According to r²SCAN, Ga3GePt12 (P4/mmm) has a volume of 15.0 Å³ per atom.
At the r²SCAN level, AlNi3Ti2 (P4/mmm) shows a volume of 12.8 Å³ per atom.
At the r2SCAN+rVV10 level, Pb2S6SbTl3 (C2/m) shows a volume of 26.2 Å³ per atom.
At the r²SCAN level, BaIn2Sr3 (Pmc2_1) shows a volume of 41.1 Å³ per atom.